DFT results

With PET-OMat-S (machine-learned potential), we obtain for Pb$_3$Sn$_2$Se$_2$Te$_3$ [C2/m] a bulk modulus B of 41 GPa.
Calculations on Zr$_3$Ta$_3$Si$_4$ [Amm2] with PET-OMat-S (machine-learned potential) yield a bulk modulus B of 170 GPa.
With PET-OMat-S (machine-learned potential), we obtain for Pt$_3$AgRu$_4$ [P2/m] a bulk modulus B of 233 GPa.
With PET-OMAD-S (machine-learned potential), we obtain for ordered GaSe$_{0.25}$S$_{0.75}$ [Cmmm] a bulk modulus B of 69 GPa.
Calculations on LiBa$_2$CuO$_4$ [P4/mmm] (at the lattice parameters of LiSr$_2$CuO$_4$) with N12 yield a bulk modulus B of 163 GPa.
With r²SCAN, we obtain for O10 P2 U1 Zn2 [C2/m, #12] a bulk modulus B of 90 GPa.
With r²SCAN, we obtain for Sc$_2$Al$_2$GaN$_5$ [R$\bar{3}$m] a bulk modulus B of 239 GPa.
Calculations on La2NiCd4Ge2 [I4/mmm] with MACE-MPA-0 (machine-learned potential) yield a bulk modulus B of 51 GPa.
With r²SCAN, we obtain for Sc$_3$Pd$_2$Ag [P4/mmm] a bulk modulus B of 108 GPa.
Calculations on CoTeBr [P21/m] (on the lattice of CoTeI) with r²SCAN+rVV10 yield a bulk modulus B of 14 GPa.
With PET-OMat-S (machine-learned potential), we obtain for Ta$_3$GeN [Cmcm] a bulk modulus B of 221 GPa.
Calculations on TiFeRhGe [F$\bar{4}$3m] with GGA-PBEsol yield a bulk modulus B of 218 GPa.